DFT results

Formula	Case	Method	Dipole moment [D]
gaseous Zn(C4H7)2 (C4H7 has SMILES [CH-]=C(C)C)	from the crystal with space group P21, 16 formula units per primitive cell	rev-vdW-DF2	0.81